Calculated properties

Crystal  Space group  System  Theory  Remark  Result
monoclinic InGaZnO4  P2/m  Tc dopant on a Ga site, Ga and Zn ordered in rows, charge +2, spin 1, about Cs symmetry, nucleus: Ga with 4 O at 1.85 to 1.90 Å, 3.26 Å from the atom with the most spin  r2SCAN on HSE06 geometries  -  nuclear quadrupole coupling constant (NQCC) of gallium-69 9.19 MHz; N↑ − N↓ in the atom's Voronoi cell 0.007 electrons
monoclinic Ga2O3  -  P dopant on an O site, charge +2, spin 1/2, on the O site with 3 Ga at a mean 1.91 Å, about C1 symmetry, nucleus: Ga with 5 O at 1.92 to 2.09 Å and 1 P at 2.38 Å, 2.38 Å from the atom with the most spin  HSE06  this charge is never the stable one  nuclear quadrupole coupling constant (NQCC) of gallium-69 -15.8 MHz; quadrupole asymmetry parameter 0.49; N↑ − N↓ in the atom's Voronoi cell 0.042 electrons; site-projected net spin of s character (PAW sphere) 0.008 electrons; integrated p spin density inside the atomic PAW sphere 0.014 electrons; d-projected spin magnetization within the atom's PAW sphere 0.009 electrons
wurtzite GaN  P63mc  P on N's site, charge +1, spin 1/2, about C1 symmetry, nucleus: Ga with 3 N at 1.93 Å and 1 P at 2.23 Å, 2.23 Å from the atom with the most spin  HSE06  -  nuclear quadrupole coupling constant (NQCC) of gallium-69 13.6 MHz; quadrupole asymmetry parameter 0.14; N↑ − N↓ in the atom's Voronoi cell -0.002 electrons; site-projected net spin of s character (PAW sphere) -0.003 electrons; integrated p spin density inside the atomic PAW sphere -0.005 electrons; d-projected spin magnetization within the atom's PAW sphere 0.004 electrons